Computed values

At the rev-vdW-DF2//r2SCAN+rVV10 level, the etch step *GaF + HF(g) → *GaF-F + H (on 1 O), where F is shared with In (HF splitting its H-F bond; once the site has reacted with 1 HF) on amorphous InGaZnO4 (bare surface) (at a site with one Ga that starts bonded to O at 1.87, O at 1.89, O at 1.90, O at 1.94 and F at 2.20 Å, 1.16 nm² cell) (remark: not checked against measurements; one patch of a glass that a learned potential made; the product is barely a minimum; the reference surface relaxed to a lower form) shows a ΔE_rxn from isolated reactants to product of -0.96 eV.

According to r2SCAN+rVV10, the reaction C(CH3)3* → H* + CH2C(CH3)2(g) (β-hydride elimination; the group's β H atom goes to a surface Ga atom that is two bonds from its site) at the two atoms of one dimer (Ga-C(CH3)3 and bare As) on otherwise clean GaAs(001)-c(4×4)α (the dimer is the middle one of its block, 1.28 nm² cell) (remark: not checked against measurements) has a net reaction energy to the desorbed, separated products of 1.70 eV, a surface reaction energy excluding product desorption of 0.63 eV and a desorption energy of the gas-phase product of 1.07 eV.